Calculated properties

Compound & Case & Theory & Remark & Result \\
\hline
amorphous In-Zn oxide (In:Zn = 1:2) & In atom (bonded to 5 O; to 6 O without the defect; 2.84 Å from the defect) at an O vacancy (charge +2; the missing O was bonded to 4 In; nearest metals In at 2.1 Å, In at 2.2 Å, In at 2.4 Å, In at 2.8 Å and Zn at 3.0 Å) & HSE06 on r2SCAN geometries & such values missed their lab check, which had only other elements; a learned potential made the glass; includes a lasting rearrangement of the glass & QCC C_Q for In-115 181 MHz \\
wurtzite AlN co-doped with Zn on 2.08% of cation sites and O on 2.08% of anion sites & stress-free, one quasi-random Al47ZnN47O cell & HSE06 hybrid DFT & the same calculation in r2SCAN+rVV10 missed its lab check & in-plane optical dielectric constant (perpendicular to c) 4.12; ε∞ (E ∥ c) 4.30 \\
surface decomposition of SiH₂Br* to SiHBr* + H* on the Si termination of NbSi₂(101̄2) & - & r2SCAN+rVV10//rev-vdW-DF2 & the same calculation in rev-vdW-DF2 missed its lab check; further bonds break past the saddle & reaction barrier measured from the adsorbed reactant 0.04 eV \\
the gas-phase dissociative ionization e⁻ + SiH2(SiMe3) → SiH2⁺ + SiMe3 + 2 e⁻ & - & ωB97M-V//ωB97X-D3(BJ) & not checked against measurements & minimum energy thermochemically required for the reaction at 0 K 11.50 eV \\
methylated a-SiO₂ (SiOCH model) with 2.8 Si-CH₃ and 1.4 OH per nm² & reaction O-H* + RuO4 → O-RuO3(OH)*, 1.45 nm² cell & HSE06-D3(BJ)//r2SCAN+rVV10 & r2SCAN+rVV10 missed its lab check on barriers; a lower, reacted state exists; one patch of a glass that a learned potential made; the slab may have a lower form & activation energy E_a referenced to the adsorbed state 1.54 eV \\
Ta(CH₃O)₃(NH₂)* on the N-terminated ε-TaN(101̄1) surface & - & RPBE//rev-vdW-DF2 & the same calculation in rev-vdW-DF2 missed its lab check & ΔE_f (vs. Ta(s), CH₄(g), H₂O(g), NH₃(g), H₂(g)) -0.84 eV \\
cubic SiC (3C, F-43m) doped with 7.6×10²⁰ cm⁻³ Al (1.56% of the C sites) & periodic array of neutral dopants, at the undoped r2SCAN lattice, no spin-orbit coupling & r2SCAN meta-GGA & not checked against measurements & magnetic moment per dopant atom 1 μB; Al local moment 0.14 μB; contribution of Al's neighbours to the magnetic moment 0.19 μB \\
MoF₆_ads → MoF₅_ads + F_ads on silicon-terminated tetragonal MoSi₂(112) & - & harmonic transition-state theory on optB88-vdW//rev-vdW-DF2 & the same calculation in rev-vdW-DF2 missed its lab check on barriers; the saddle is mainly another motion than the bond's breaking & decadic logarithm of the forward rate coefficient in s⁻¹ at 200 °C 9.0; decadic logarithm of the forward rate coefficient in s⁻¹ at 300 °C 9.6; decadic logarithm of the forward rate coefficient in s⁻¹ at 400 °C 10.1; log10 of the backward rate constant in site⁻¹ s⁻¹ at 300 °C and unit coverages 0.6; log10 of the reaction probability per incident gas molecule at 300 °C 0.0 \\
gaseous Ge(OH)2 & name: dihydroxogermanium & binary-encounter-Bethe (BEB) theory on Hartree-Fock orbitals with an ωB97M-V threshold & not checked against measurements & maximum total electron-impact ionization cross section 6.54 Å²; electron ionization (EI) cross-section peak energy 82 eV \\
Ta(C₂H₅)(CH₃)₃Cl surface species on an Al₃Ta(110) slab with aluminum termination & - & RPBE//rev-vdW-DF2 & the same calculation in rev-vdW-DF2 missed its lab check & E_form using solid Ta and CH₄, HCl and H₂ gases as references 4.29 eV \\
pair of neutral Ar and Ba atoms in vacuum & lowest electronic state found, the interaction energy over the bare nuclei's repulsion & scalar-relativistic r2SCAN & not checked against measurements & screening function χ at an internuclear separation of 0.6 Å 0.0412; screening function χ at an internuclear separation of 0.7 Å 0.0292; screening function χ at an internuclear separation of 0.8 Å 0.0218; screening function χ at an internuclear separation of 0.9 Å 0.0167; screening function χ at an internuclear separation of 1 Å 0.0129; screening function χ at an internuclear separation of 1.1 Å 0.00996 \\
heavily doped GaAs (F-43m) with 3.7% substitution of As by Si ([Si] = 8.1×10²⁰ cm⁻³) & periodic array of neutral dopants, at the undoped r2SCAN lattice, no spin-orbit coupling & TASK on r2SCAN geometries & not checked against measurements & rigid-band E_V − E_F of the undoped host at the same hole density 0.263 eV; Fermi-level DOS of the undoped crystal in the rigid-band approximation (RBA) at the same hole density p 4.9e+21 per eV per cm³ \\
interstitial fluorine in amorphous indium zinc oxide (In:Zn = 1:5) & charge -1, as a fluoride ion, with F bonded to Zn at 1.99 Å, Zn at 2.01 Å, Zn at 2.17 Å & r2SCAN meta-GGA & a learned potential made the glass & wavenumber of the highest harmonic normal mode of the defect in a frozen host 389 cm-1; Bader partial charge on that fluorine -0.79 e \\
2H-MoS₂ & substitutional Re on the Mo site & G₀W₀@r2SCAN + r2SCAN+rVV10 relaxation energies & spin-orbit coupling matters here, and is left out; less sure for a partly filled d or f shell; not converged with the cell's size; not checked against measurements & trap level E_t − E_v (+1/0) 0.96 eV \\
a proton bound to O at the 180° domain wall on (010) in polar orthorhombic (Pca21) Hf0.5Zr0.5O2 & with the tetragonal pattern reversed and the polar layers in register, which is locally Pbca, cations ordered in planes that alternate along c, charge +1, defect at (0.25, 0.75, 0.25) of the non-polar parent's cell, 3-fold O site, one defect per 53 Å² of wall & r2SCAN+rVV10 & not checked against measurements; uncorrected for its images' field, which can attract the wall & binding energy of the defect to the domain wall, positive for attraction 0.017 eV; magnitude of the energy change of the defect from one domain to the other 0.000 eV \\
a regular Ga-O bond near the interface of amorphous Al2O3 on amorphous In3GaZn2O8 & 0.4 Å into the amorphous Al2O3 from interface 1, total charge 0, reaction: Ga-O + HF → Ga-F + H-O & RPBE & one path at one site in one model; the end is hardly a minimum; not checked against measurements & reaction energy 0.37 eV \\
Langmuir–Hinshelwood step SiI(a) + H(a) → HI(a) + Si(a) on the Ni-terminated (100) face of delta-phase Ni₂Si (cell edges ordered b < a < c) & - & harmonic transition-state theory on optB88-vdW//rev-vdW-DF2 & the same calculation in rev-vdW-DF2 missed its lab check on barriers; a bond is so stretched that an adsorbate may be little more than its pieces; a lower path, on which other bonds change too, may exist & lg(k_f/s⁻¹) at 200 °C, site-normalised, unit coverages 0.5; lg(k_f/s⁻¹) at 300 °C, site-normalised, unit coverages 2.6; lg(k_f/s⁻¹) at 400 °C, site-normalised, unit coverages 4.1 \\
O-precovered Ru(0001) (0.25 ML, hcp sites, 2×2) & Br atom (bonded to 3 Ru of the surface; one of 2 alike) of reacted Br2 (split into 2 × Br (on Ru)), coverage 0.99 per nm² & RPBE ΔSCF on r2SCAN+rVV10 geometries & not checked against measurements; other products may be lower & Br 3d5/2 core-level shift vs. Br-bonded Br in gaseous Br₂ (adsorbate-free surface work function added to the binding energy) -3.35 eV \\
Ti-site-substituted TiO₂ of α-PbO₂ type containing 1 Sn per 8-formula-unit cell & stress-free & DFT-LDA & the same calculation in r2SCAN+rVV10 missed its lab check; these methods wrongly put other TiO2 phases below rutile; the α-PbO2-type cell's phonons weren't tested & total energy referenced to the rutile polymorph -35.6 meV per formula unit \\
amorphous oxide with a metal composition of In:Ga:Zn = 1:4:1 & metal with a share of the trapped electrons at an O vacancy holding one H (charge -1; with two electrons trapped on metals) & LAK ΔSCF on r2SCAN geometries & not checked against measurements; a learned potential made the glass; without the cell's charged background, about 0.2 eV higher per unit of positive charge; some sites include a lasting rearrangement of the glass; most sites are probably less stable than at charge +1 & In 3d BE shift vs. the defect-free film's In mean (average of 4 In sites) -0.37 eV; lowest In 3d binding energy shift among 4 In sites with respect to the In average in the defect-free film -0.80 eV; In 3d chemical shift with respect to the average In 3d binding energy in the defect-free film, highest of 4 sites where that atom is indium 0.12 eV \\
Si & substitutional In adjacent to substitutional Sn, charge 0, spin 1/2, about C3v symmetry, nucleus: Si with 3 Si at 2.34 to 2.35 Å and 1 Sn at 2.52 Å, 2.52 Å from the atom with the most spin, mean of 3 alike & DD-PBE0 on HSE06 geometries & - & ∫(ρ↑ − ρ↓) dV over the atom's Voronoi cell 0.027 electrons \\
the gas-phase dissociation SnH3I → SnH2I + H & - & B2GP-PLYP-D3(BJ)//ωB97X-D3(BJ) & not checked against measurements & BDE(0 K) 3.00 eV \\
gas-phase reaction ZnH(hmds) → ZnH + hmds & hmds: bis(trimethylsilyl)amido & ωB97M(2)//PBE0-D3(BJ) & not checked against measurements & bond dissociation enthalpy (BDE) at 298 K 407.6 kJ/mol \\
Pca2_1 HfO₂:(La,Al) with 3.12% La and 3.12% Al on the cation sublattice and 1.56% charge-compensating V_O on the O sublattice & stress-free, one quasi-random Hf30LaAlO63 cell, uniform polarization reversal with the polar and spacer layers swapping roles & DFT-LDA & not checked against measurements & energy difference between the reversed and initial states at fixed dopant positions 21.2 meV per formula unit; spontaneous polarisation along c, taken as half the switched charge 51.0 μC cm⁻² \\